LiPa₃O₈ [Pm3̄m, no. 221] | HSE | ΔHf: -3.60 eV/atom
Y₅MgIn₃ [P6₃/mcm, no. 193] | r²SCAN | ΔHf: -0.51 eV/atom
ordered CdSnAs₁.₅P₀.₅ [C2, no. 5] | r²SCAN+rVV10 | ΔHf: -0.18 eV/atom
MnCr₂O₈ [P3̄, no. 147] | r²SCAN+U | ΔHf: -1.58 eV/atom
ThPtAg [Cmcm, no. 63] | r²SCAN | ΔHf: -0.82 eV/atom
GaSbTe [Pnma] | r²SCAN+rVV10 | ΔHf: -0.26 eV/atom
CaHfBr₆ [P3̄1m, no. 162] | PBE0 | ΔHf: -1.81 eV/atom
NdCrB₄ [Pbam, no. 55] | r²SCAN | ΔHf: -0.57 eV/atom